DFT results

## Ta3Mo5C4N4 (space group Cm), B_C defect (site 3 of 3), 1-in-8 replacement
DFT (PBEsol) results
energy of substitution: 0.54 eV

## La-Pd-Ga-Al compound LaPdGaAl (space group R3m), Ge_Ga defect, 1-in-8 replacement
PET-OMAD-S (machine-learned potential) results
energy of substitution: -0.47 eV

## HgZn3S4 (space group Pm), Se substituting for S (site 3 of 4), 1 in 16
DFT (PBEsol) results
energy of substitution: 0.26 eV

## Rh2Ga2Ge (space group P-3m1), Al substituting for Ga, 1 in 12
PET-MAD-S 1.6 (machine-learned potential) results
energy of substitution: -0.57 eV

## In2Ga3Al3P8 (indium gallium aluminum phosphide) (space group Pm), Cd_In defect (site 1 of 2), 1-in-4 replacement
HSE06 hybrid DFT results
energy of substitution: 1.38 eV

## Y-Ir-Rh compound Y2Ir3Rh (space group R-3m), Ru_Rh defect, 1-in-4 replacement
DFT-LDA results
remark: doubtful: it includes the strain energy of another functional's geometry
energy of substitution: 0.69 eV

## HfNb2Cr2N5 (space group R3m), Co substituting for Cr (site 1 of 2), 1 in 8
r2SCAN meta-GGA results
remark: doubtful: the cells may differ in a second way, such as a distortion that only some of them made, so their differences needn't come from the stated change
energy of substitution: 0.73 eV

## Ru-Ir-Ni-Al compound RuIrNi2Al4 (space group R-3m), Pt_Ir defect, 1-in-4 replacement
optB88-vdW results
remark: doubtful: it includes the strain energy of another functional's geometry
energy of substitution: -0.03 eV

## wurtz-stannite MgCu2SiS4, Ag_Cu defect, 1-in-8 replacement
PET-OMAD-S (machine-learned potential) results
energy of substitution: 0.44 eV

## Hf3S2SeTe3 (space group Cm), Sc_Hf defect (next to 2 S, 1 Se and 3 Te), 1-in-9 replacement
HSE06+D3(BJ) results
remark: doubtful: it includes the strain energy of another functional's geometry
energy of substitution: -0.45 eV

## Ca2CoC (calcium cobalt carbide) (space group I-42d), Ba_Ca defect, 1-in-12 replacement
MACE-MPA-0 (machine-learned potential) results
energy of substitution: 0.55 eV

## Zr-Pt-Pd-Al compound Zr2PtPdAl2 (space group P-6m2), Ag_Pd defect, 1-in-6 replacement
DFT (PBEsol) results
remark: doubtful
energy of substitution: 1.33 eV